First-principles data

Formula  Space group  Case  measured  Theory  Remark  Result
RbKMgH4  I4mm, tetragonal  -  -  GAM  -  theoretical largest energy gap near the Fermi level 3.388 eV; theoretical E_LUMO − E_HOMO 3.388 eV
(100)-oriented La3Cu surface  Imm2, orthorhombic  thickness t = 5.4 Å  -  HISS  doubtful  electronic density of states near the Fermi level (within about 0.2 eV) 1.003 states/eV per atom
LiFeSiO4  Pc  neutral O vacancy (site 3 of 4), 28-atom cell  -  r²SCAN+rVV10  -  theoretical largest energy gap near the Fermi level 1.174 eV; theoretical E_LUMO − E_HOMO 0.154 eV
Y2CuAl7  P4mm, tetragonal  neutral Al-site vacancy (V_{Al}) (site 1 of 5), 30-atom supercell, referenced to the pure elements  -  DFT (LDA)  doubtful: it includes the strain energy of another functional's geometry  formation energy E_f 0.91 eV
Cu2MoCl6  -  neutral Cl-site vacancy (V_{Cl}) in a sheet, 36-atom simulation cell  -  DFT-HSE06  -  theoretical largest energy gap near the Fermi level 1.086 eV; theoretical E_LUMO − E_HOMO 0.422 eV; net spin magnetisation per cell 9 μ_B; max. atomic spin moment ms 2.048 μ_B
NbRuCo  P63/mmc  -  -  HISS  -  theoretical bandgap energy 0.00 eV
SnSi8C  Cm  (010) surface, 7.4 Å film  -  SCAN  doubtful: it includes the strain energy of another functional's geometry  surface energy per unit area 1.29 J/m2
(101)-oriented BaMgPF surface  P4/nmm, tetragonal  thickness t = 7.8 Å  -  DFT-HSE06  -  surface energy per unit area 0.71 J/m2
AgAlS2  P3m1, trigonal  Te replacing S (Te_{S}) (4-fold site), 2.78% Te-doped  undoped AgAlS2 (chalcopyrite, I-42d): band gap = 3.13 eV  HSE12  -  theoretical largest energy gap near the Fermi level 2.809 eV; theoretical E_LUMO − E_HOMO 2.809 eV
(001)-oriented Sr3Au2Sn2 surface  C2/m, monoclinic  thickness t = 7.6 Å  -  optB88-vdW  -  WF 3.25 eV
HfCrFeAl  F-43m  -  -  MACE-MPA-0 (machine-learned potential)  -  lowest ω_opt(Γ) (< 0 if imaginary) 175.0 cm⁻¹
Pt2Cu2Al  R-3m, rhombohedral  neutral antisite Cu on the Al sublattice (Cu_{Al}), 35-atom simulation cell  -  DFT-r2SCAN  -  electronic density of states near the Fermi level (within about 0.4 eV) 0.519 states/eV per atom